Simulation summary

DFT (LDA) predicts that a Nb1 P2 Ta1(010) slab in Imm2 (t_film = 10.0 Å) (remark: doubtful: it includes the strain energy of another functional's geometry) has a γ_surf of 3.18 J m⁻². DFT-PBE gives an As1 P1 Ta2(11-20) slab in P-6m2 (t_film = 6.7 Å) a WF of 4.43 eV. DFT-PBEsol gives Ag substituting for Au in Ti2CoAuGe2 in Pmn21 (1 in 4) a ΔE_sub of 0.52 eV. DFT-PBE predicts that the (010) surface of HfTiSi4 in Amm2 (7.2 Å film) has a WF of 4.52 eV. optB88-vdW gives a sheet of Mg2CaCl6 in C2/m (2 layers) an electron affinity (EA) of 2.95 eV. DFT (LDA) predicts that a sheet of Sb2Te3 in Pnma (1 layer) has an electron affinity (EA) of 4.30 eV. DFT-PBE gives a (100) slab of ZrTiO4 (zirconium titanate) in I-4m2 (t_film = 3.9 Å) (remark: doubtful: it includes the strain energy of another functional's geometry) a γ_surf of 0.61 J m⁻². DFT (LDA) predicts that the neutral point defect v_Ga (site 1 of 2) in As2 Ga3 In1 N2 in Amm2 (32-atom supercell, referenced to the pure elements) has an E_form of 0.52 eV.